First-principles data

Task: estimate the ωB97M-V//r2SCAN+rVV10 result for the reaction Si-H* + Hacac → Si-acac* + H2 (Hacac = acetylacetone (enol)) on Si(100)-(2×1) with H-Si-Si-H surface dimers (one H per dimer atom) (1.18 nm² cell) (remark: r2SCAN+rVV10 missed its lab check on barriers; a higher saddle may lie on the way).
Answer: activation barrier (from the adsorbed state) 1.61 eV and transition-state energy (relative to the separated reactants) 1.07 eV

Q: What does r2SCAN+rVV10 give for the reaction O-H* + BuCCH → O-(BuCCH·H)* (BuCCH = 1-hexyne) on amorphous SiO2 with 4.1×10¹⁴ OH/cm² (1.45 nm² cell) (remark: this method missed its lab check on barriers; one patch of a glass that a learned potential made; the slab has a lower form)?
A: The activation barrier (from the adsorbed state) is 1.51 eV and the transition-state energy (relative to the separated reactants) is 0.55 eV.

Task: estimate the r2SCAN+rVV10 result for the reaction N-AlMe(OiPr)* + NH2 → N-Al(OiPr)(CH2)* + NH3 (hydrogen abstraction by a radical; following N-H* + AlMe2(OiPr) → N-AlMe(OiPr)* + CH4; the grafted Al is bonded to one N and one NH2 of the surface) on AlN (10-10) facet with one Al–NH2 bond per top Al and one N–H bond per top N (0.93 nm² cell) (remark: not checked against measurements).
Answer: activation barrier (from the adsorbed state) 0.16 eV, transition-state energy (relative to the separated reactants) -0.06 eV, reverse barrier (from the adsorbed products) 0.65 eV and overall barrier (largest rise from any state to a later one, desorption included) 0.25 eV

Task: estimate the rev-vdW-DF2//r2SCAN+rVV10 result for the reaction BuSH → SBu* + H* (by S-H scission, opening one of the surface's Si-Ge bonds; BuSH = butanethiol) on Si0.5Ge0.5(100), with OH on each dimer's Si and H on its Ge, on alternate sides of the row (1.22 nm² cell) (remark: r2SCAN+rVV10 missed its lab check on barriers; one random arrangement of the alloy).
Answer: activation barrier (from the adsorbed state) 1.14 eV and transition-state energy (relative to the separated reactants) 0.50 eV

Task: estimate the HSE06-D3(BJ)//r2SCAN+rVV10 result for the etch step *HfF + HF(g) → *HfF-F + H (on 1 O) (HF splitting its H-F bond; once the site has reacted with 1 HF) on bare monoclinic HfO2(-111) (1.31 nm² cell) (remark: not checked against measurements; a higher saddle may lie on the way; the saddle covers only a later part of the step).
Answer: activation barrier (from the start of the path) 0.12 eV and transition-state energy (relative to the separated reactants) -1.32 eV

Q: What does r2SCAN+rVV10 give for the etch step *Cu + *F → CuF(g) (the Cu is an adatom, and takes F from the terrace) on Cu(111) with 1.1 F per nm² on its terrace (0.88 nm² cell) (remark: not checked against measurements)?
A: The activation barrier is 0.16 eV, the reverse barrier (from the adsorbed products) is 0.18 eV and the overall barrier (largest rise from any state to a later one, desorption included) is 2.90 eV.

Q: What does ωB97M-V//r2SCAN+rVV10 give for the reaction NH2* + phenol → OPh* + NH3 on NH2/NH-terminated amorphous Si3N4 (4.3 NH2/nm², 4.3 NH/nm²) (1.16 nm² cell) (remark: r2SCAN+rVV10 missed its lab check on barriers; its edge-sharing tetrahedra may be unusually reactive; one patch of a glass that a learned potential made; the slab has a lower form)?
A: The activation barrier (from the adsorbed state) is 1.29 eV and the transition-state energy (relative to the separated reactants) is 0.19 eV.

Q: What does HSE06-D3(BJ)//r2SCAN+rVV10 give for the reaction MoF6 → MoF5* + F* on bare amorphous Al2O3 (1.11 nm² cell) (remark: r2SCAN+rVV10 missed its lab check on barriers; a higher saddle may lie on the way; one patch of a glass that a learned potential made; the adsorbed molecule has a nearly broken bond)?
A: The activation barrier (from the adsorbed state) is 0.13 eV.

Q: What does r2SCAN+rVV10 give for the reaction SiMe3(NMe2) → C5H14NSi* + H* (by C-H scission, on the surface's metal atoms; SiMe3(NMe2) = (dimethylamino)trimethylsilane) on Mo(110) surface covered by half a monolayer of oxygen on triply coordinated sites in a (2×1) pattern (1.12 nm² cell) (remark: this method missed its lab check on barriers)?
A: The activation barrier (from the adsorbed state) is 0.48 eV and the transition-state energy (relative to the separated reactants) is -0.45 eV.

Q: What does r2SCAN+rVV10 give for the reaction WCl5 → WCl4* + Cl* on bare TiN(100) (1.16 nm² cell) (remark: this method missed its lab check on barriers)?
A: The activation barrier (from the adsorbed state) is 0.93 eV and the transition-state energy (relative to the separated reactants) is -4.89 eV.

Task: estimate the RPBE//r2SCAN+rVV10 result for the reaction PH3(g) → PH2* + H* (dissociative adsorption) at the two atoms of one dimer (bare Si and bare Si) on clean Si0.25Ge0.75(001)-2×1, strained to the lattice of Si (−3.0%) (2.36 nm² cell) (remark: r2SCAN+rVV10 missed its lab check on barriers; one random arrangement of the alloy).
Answer: activation barrier (from the adsorbed state) 0.68 eV, transition-state energy (relative to the separated reactants) 0.10 eV and reverse barrier 1.70 eV

Q: What does r2SCAN+rVV10 give for the etch step (*Ge)2(*GeH)GeH + H(g) → (*Ge)2GeH2 + *GeH• (H• breaking the Ge-Ge dimer bond) on (100) germanium with a 2×1 dimer reconstruction and every dimer atom singly H-terminated (1.28 nm² cell) (remark: this method missed its lab check on barriers; for an etchant aimed at that atom, though a free one may go elsewhere; no saddle was found; semilocal DFT tends to lower or remove radicals' barriers)?
A: The activation barrier (from the start of the path) is 0.00 eV.